CdMg2O6Zn3 (C2, #5); r2SCAN+D3(BJ)-ATM; electron effective mass m*: 0.25 m_e
BOW4(100) slab (I-4m2, #119), 8.7 Å slab; PBE; surface energy: 1.98 J/m2
BiNbO4 (I41/amd, #141); LAK; electron effective mass m*: 0.53 m_e
Bi2Se3 (Pnma, #62), Cr_Bi defect (site 1 of 2), 12.5% Cr-doped; PBEsol; net spin magnetization integrated over the cell: 3 μ_B; maximum spin magnetic moment on a single atom: 2.875 μ_B
fcc Co(111) slab, 12.2 Å slab; WC; workfunction: 5.16 eV [measured: Co (fcc, Fm-3m): work function = 5 eV]
FeB-type HfSi (Pnma), (010) surface, 3.8 Å film; PBE; electronic DOS in a window of about ±0.2 eV centered on the Fermi energy: 0.613 states/eV per atom
In2NP (P3m1), C substituting for N, 1 in 9; PBE; energy of substitution: 1.62 eV
SrSbSe3, sheet; PBEsol; IP: 5.96 eV
Ti3C2F (P-4m2); BLYP (remark: doubtful: it includes the strain energy of another functional's geometry); ΔE_f: -0.98 eV per atom
EuGe2-type CaSi2(11-20) slab, 3.9 Å slab; PBE; electronic DOS in a window of about ±0.2 eV centered on the Fermi energy: 0.408 states/eV per atom
MoS4Se4W3 (P-6m2, #187), As_Se defect (next to 3 Mo), 1 out of 12; rev-vdW-DF2 (remark: doubtful: it includes the strain energy of another functional's geometry); energy of substitution: 1.53 eV
Ag2GaLi(110) slab (Fm-3m, #225), 4.4 Å slab; PBEsol; surface energy: 0.87 J/m2
HfO4Ti(100) slab (Pmn21, #31), 3.9 Å slab; PBEsol; computed E_g: 4.29 eV [measured: HfO4Ti (orthorhombic, Pbcn): optical gap = 3.42 eV (film, annealed, indirect allowed transition, XPS Hf:Ti 0.38:0.62, optical absorption)]
hcp Ru (P63/mmc, #194); r²SCAN; electronic DOS in a window of about ±0.4 eV centered on the Fermi energy: 0.811 states/eV per atom
GeSSn2Te2 (P3m1, #156), Sb_Ge defect, 1 out of 4; PET-OMAD-S (machine-learned potential); energy of substitution: 0.19 eV
AgAl(001) slab (I41/amd, #141), 12.5 Å slab; r²SCAN (remark: doubtful); electronic DOS in a window of about ±0.2 eV centered on the Fermi energy: 0.417 states/eV per atom
zinc-blende AlAs(110) slab, 10.0 Å slab; CHGNet 0.3.0 (machine-learned potential); surface energy: 0.42 J/m2
Mg2N2Sr(11-20) slab (P-3m1, #164), 7.3 Å slab; LDA (remark: doubtful: it includes the strain energy of another functional's geometry); surface energy: 1.49 J/m2
L12 MnNi3(111) slab, 6.2 Å slab; LDA; workfunction: 4.88 eV
LuSF (R-3m), Zr substituting for Lu (next to 6 S), 12.5% Zr; PBEsol; computed largest spacing between adjacent energy levels near the Fermi level: 1.646 eV; computed E_gap (HOMO-LUMO): 0.000 eV
AuLaSb2(100) slab (P4/nmm, #129), 6.6 Å slab; PBEsol (remark: doubtful: it includes the strain energy of another functional's geometry); surface energy: 1.00 J/m2
GeSe2Sn (Pmc21, #26), 2D slab, number of layers: 2; LDA (remark: doubtful); IP: 5.01 eV
ZrSiSe (P4/nmm), (100) surface, 7.2 Å film; r²SCAN; E_vac − E_CBM: 4.65 eV
O3PbTi (R3m, #160); PBE (remark: doubtful); unit-cell edge length c: 7.042 Å